Computed values

compound; symmetry; case; method; substitution energy E_sub [eV]
MoSbTi₂; P4/mmm, #123; Ta on the Ti site, substitution level 1/16; r2SCAN+D3(BJ)-ATM+SOC; 0.7
LaScNiS3; P21/m; P substituting for S (4-fold site), 1 in 12; PBEsol; 1.0